Simulation summary

crystal, symmetry, system, theory, formation energy from the elements [eV/atom]
TiSn3O5, C2/m, -, r2SCAN+rVV10, -2.05
SbB2CO6, P1, -, r2SCAN+rVV10, -1.90
Ca2TaTe4, P2/m, -, r²SCAN, -1.21
BaSb2Te4, Fdd2, no spin, HSEsol, -0.58
Ga2HfTe5, P21/m, no spin, r2SCAN+rVV10, -0.58
Mn2Rh3O7(OH), P2_1/m, -, r²SCAN, -1.33
Y2CoNi, I4_1md, -, r²SCAN, -0.20
CaCoCrVSe6, P312, -, r²SCAN, -0.84
Ga2MoO5, P-1, -, r²SCAN, -1.99
MnCoGe2, P2_1/m, -, r²SCAN, -0.08
GdNbSiN4, Cmcm, -, r²SCAN, -1.25
B26P3, P-1, -, r²SCAN, -0.21